crystal, space group, system, theory, remark, unpaired-electron count n_unp at a net charge of +1, unpaired-electron count n_unp at a net charge of 0
Ti2BaO5, No. 62, "Cl dopant on an O site, site 4c at 0.1 0.25 0.92", r²SCAN with HSE06 band edges, further charges may be stable, 0.00, 1